{"compound": "clean m-HfO2(-111)", "system": "surface Hf atom (bonded to 6 O, and to S of the adsorbate; 1.3 Å below the adsorbate-free surface's top heavy atom) beside reacted H2S (split into SH (on Hf) and H (on O)), at a coverage of 0.76/nm²", "method": "r2SCAN ΔSCF on r2SCAN+rVV10 geometries", "remark": "its lab check passed, but had no case like this; its calibration, in a metal, may not carry over; other products may be lower; less sure for a transition metal in a compound", "Hf 4f7/2 XPS peak position on a binding-energy scale zeroed at the adsorbate-free surface's vacuum level and calibrated with one measured line [eV]": 21.46}